DFT results

MgSn4Te5 (space group R-3m), (11-20) surface plane, 8.8 Å thick layer by DFT-r2SCAN -> computed band gap 1.15 eV
Li2GeF6 (space group P42/mnm), (100) surface, 9.2 Å film by DFT-HSE06 -> computed band gap 5.68 eV
Pb4SnSe2Te3 (space group Imm2) by DFT-HSE06 -> computed band gap 0.71 eV
Zr3NbN4 (space group R-3m) by HISS -> computed band gap 0.00 eV